Simulation summary

r²SCAN+rVV10 gives the removal of one surface atom as CoCl3(g) on pristine CoSi2(111) slab with Si-Co-Si trilayer termination after Cl adsorption at 16.4 per nm² (surface area of 1.10 nm² per cell) (remark: not checked against measurements; a rebuilt layer, which a real surface needn't reach; an upper bound; r2SCAN+rVV10's magnetism here may be an artefact) a removal energy (at the easiest site found, with any ligands taken from the surface) of 2.42 eV.
RPBE//r²SCAN+rVV10 predicts that the removal of one surface atom as SiF(g) on Si(111) surface with every top-layer Si capped by one OH, after 5.2 OH per nm² are exchanged for F (surface area of 1.15 nm² per cell) (remark: not checked against measurements; an upper bound) has a removal energy (at the easiest site found, with any ligands taken from the surface) of 4.99 eV.
rev-vdW-DF2//r²SCAN+rVV10 predicts that the removal of one surface atom as AuCl3(g) on initially clean Au(111) after adsorption of 13.7 Cl atoms per nm² (surface area of 0.87 nm² per cell) (remark: not checked against measurements; a rebuilt layer, which a real surface needn't reach; an upper bound) has a removal energy (at the easiest site found, with any ligands taken from the surface) of 1.83 eV.
r²SCAN+rVV10 gives the removal of one surface atom as GeCl(g) on Ge(100) 2×1 with both atoms of every dimer bearing one H, and Cl in place of 3.1 H per nm² (surface area of 1.28 nm² per cell) (remark: not checked against measurements; an upper bound) a removal energy (at the easiest site found, with any ligands taken from the surface) of 5.08 eV.
HSE06//r²SCAN+rVV10 predicts that the removal of one surface atom as MgBr2(g) on initially bare MgO(100), after adsorbing 11.4 HBr per nm² (1.41 nm² cell) (remark: not checked against measurements; a rebuilt layer, which a real surface needn't reach; an upper bound) has a removal energy (at the easiest site found, with any ligands taken from the surface) of 1.63 eV.
HSE06//r²SCAN+rVV10 predicts that the removal of one surface atom as AsCl3(g) on initially bare In0.5Ga0.5As(110), after adsorbing 5.5 Cl per nm² (1.46 nm² cell) (remark: not checked against measurements; a rebuilt layer, which a real surface needn't reach; an upper bound; the alloy is an ordered stand-in) has a removal energy (at the easiest site found, with any ligands taken from the surface) of 3.10 eV.
HSE06//r²SCAN+rVV10 predicts that the removal of one surface atom as H2O(g) on fluorinated α-Al2O3(0001) (15.3 bridging F/nm²) after adsorption of 5.8 HF/nm² (surface area of 1.37 nm² per cell) (remark: not checked against measurements; a rebuilt layer, which a real surface needn't reach; an upper bound) has a removal energy (at the easiest site found, with any ligands taken from the surface) of 1.54 eV.
r²SCAN+rVV10 predicts that the removal of one surface atom as YBr3(g) on initially bare bixbyite Y2O3(111), after replacing 6.2 O per nm² by 2 Br each (1.94 nm² cell) (remark: not checked against measurements; a rebuilt layer, which a real surface needn't reach; an upper bound) has a removal energy (at the easiest site found, with any ligands taken from the surface) of 2.61 eV.
r²SCAN+rVV10 gives the removal of one surface atom as TiI4(g) on reconstructed clean C54-TiSi2(001) after adsorption of 11.5 I per nm² (surface area of 1.57 nm² per cell) (remark: not checked against measurements; a rebuilt layer, which a real surface needn't reach; an upper bound) a removal energy (at the easiest site found, with any ligands taken from the surface) of 0.39 eV.
rev-vdW-DF2//r²SCAN+rVV10 predicts that the removal of one surface atom as H2O(g) on initially bare hexagonal La2O3(0001), after adsorbing 3.3 HBr per nm² (1.20 nm² cell) (remark: not checked against measurements; a rebuilt layer, which a real surface needn't reach; an upper bound) has a removal energy (at the easiest site found, with any ligands taken from the surface) of 2.53 eV.
RPBE//r²SCAN+rVV10 predicts that the removal of one surface atom as Ru(g) on initially bare Ru(10-10), after adsorbing 17.4 H per nm² (0.92 nm² cell) (remark: not checked against measurements; an upper bound; r2SCAN+rVV10's magnetism here may be an artefact) has a removal energy (at the easiest site found, with any ligands taken from the surface) of 6.99 eV.
RPBE//r²SCAN+rVV10 gives the removal of one surface atom as AsCl3(g) on pristine GaAs(110) after adsorption of 8.9 HCl/nm² (surface area of 1.35 nm² per cell) (remark: not checked against measurements; a rebuilt layer, which a real surface needn't reach; an upper bound) a removal energy (at the easiest site found, with any ligands taken from the surface) of 3.11 eV.
RPBE//r²SCAN+rVV10 predicts that the removal of one surface atom as Ni(g) on initially bare NiSi(010), in the setting Pnma, whose b is the shortest axis, after adsorbing 14.2 S per nm² (1.13 nm² cell) (remark: not checked against measurements; a rebuilt layer, which a real surface needn't reach; an upper bound; the starting surface has a lower form) has a removal energy (at the easiest site found, with any ligands taken from the surface) of 4.52 eV.
r²SCAN+rVV10 gives the removal of one surface atom as InF3(g) on surface obtained from the bare (111) face of bixbyite-structured In2O3 by exchanging 5.1 O per nm² for 2 F apiece (surface area of 1.78 nm² per cell) (remark: not checked against measurements; a rebuilt layer, which a real surface needn't reach; an upper bound) a removal energy (at the easiest site found, with any ligands taken from the surface) of 5.11 eV.
rev-vdW-DF2//r²SCAN+rVV10 predicts that the removal of one surface atom as GeO(g) on Si0.5Ge0.5(100)-(2×1), with one H on each dimer atom, after adsorbing 6.5 O per nm² (1.23 nm² cell) (remark: not checked against measurements; a rebuilt layer, which a real surface needn't reach; an upper bound; one random arrangement of the alloy) has a removal energy (at the easiest site found, with any ligands taken from the surface) of 4.67 eV.
r²SCAN+rVV10 gives the removal of one surface atom as TiF4(g) on fluorinated anatase TiO2(101) with 5.2 terminal and 5.2 bridge-bonded F/nm², after 2:1 F-for-O substitution at 0.9 O/nm² (surface area of 1.16 nm² per cell) (remark: not checked against measurements; a rebuilt layer, which a real surface needn't reach; an upper bound) a removal energy (at the easiest site found, with any ligands taken from the surface) of 2.11 eV.
r²SCAN+rVV10 gives the removal of one surface atom as PBr3(g) on InP(110) slab, initially bare, with Br surface coverage of 5.4 atoms per square nanometre (surface area of 1.47 nm² per cell) (remark: not checked against measurements; a rebuilt layer, which a real surface needn't reach; an upper bound) a removal energy (at the easiest site found, with any ligands taken from the surface) of 4.51 eV.
rev-vdW-DF2//r²SCAN+rVV10 predicts that the removal of one surface atom as H2O(g) on initially clean TiO2-terminated tetragonal SrTiO3(001) slab with 9.9 HCl per square nanometre adsorbed (surface area of 1.21 nm² per cell) (remark: not checked against measurements; a rebuilt layer, which a real surface needn't reach; an upper bound) has a removal energy (at the easiest site found, with any ligands taken from the surface) of 1.68 eV.
rev-vdW-DF2//r²SCAN+rVV10 predicts that the removal of one surface atom as ZrO2(g) on ZrN(100) slab, initially bare, with O surface coverage of 2.4 atoms per square nanometre (surface area of 0.84 nm² per cell) (remark: not checked against measurements; a rebuilt layer, which a real surface needn't reach; an upper bound) has a removal energy (at the easiest site found, with any ligands taken from the surface) of 6.63 eV.
rev-vdW-DF2//r²SCAN+rVV10 gives the removal of one surface atom as CCl(g) on initially unpassivated, dimerized diamond (100) in the symmetric (2×1) structure, after adsorbing 7.9 chlorine atoms per nm² (surface area of 1.01 nm² per cell) (remark: not checked against measurements; an upper bound; its electronic state is in doubt; r2SCAN+rVV10's magnetism here may be an artefact) a removal energy (at the easiest site found, with any ligands taken from the surface) of 8.20 eV.
r²SCAN+rVV10 gives the removal of one surface atom as H2O(g) on rearranged form of amorphous Ta2O5 with OH, after adsorbing 3.1 HCl per nm² (1.27 nm² cell) (remark: not checked against measurements; an upper bound; one patch of a glass that a learned potential made; the starting surface has a lower form) a removal energy (at the easiest site found, with any ligands taken from the surface) of 0.83 eV.
rev-vdW-DF2//r²SCAN+rVV10 predicts that the removal of one surface atom as Cu(g) on initially clean Cu(100) after adsorption of 7.9 S atoms per nm² (surface area of 1.01 nm² per cell) (remark: not checked against measurements; an upper bound) has a removal energy (at the easiest site found, with any ligands taken from the surface) of 4.24 eV.
RPBE//r²SCAN+rVV10 gives the removal of one surface atom as NbCl5(g) on initially bare (100) surface of NbN after replacing 2.6 N per nm² with 3 Cl each (surface area of 0.78 nm² per cell) (remark: not checked against measurements; an upper bound) a removal energy (at the easiest site found, with any ligands taken from the surface) of 2.89 eV.
HSE06//r²SCAN+rVV10 gives the removal of one surface atom as SiBr4(g) on initially clean, siloxane-terminated α-quartz SiO2(0001) surface after adsorption of 7.0 HBr molecules per nm² (surface area of 1.44 nm² per cell) (remark: not checked against measurements; a rebuilt layer, which a real surface needn't reach; an upper bound) a removal energy (at the easiest site found, with any ligands taken from the surface) of 5.45 eV.
r²SCAN+rVV10 predicts that the removal of one surface atom as Mo(g) on initially bare Mo(100), after adsorbing 5.1 H per nm² (0.79 nm² cell) (remark: not checked against measurements; a rebuilt layer, which a real surface needn't reach; an upper bound; r2SCAN+rVV10's magnetism here may be an artefact) has a removal energy (at the easiest site found, with any ligands taken from the surface) of 6.47 eV.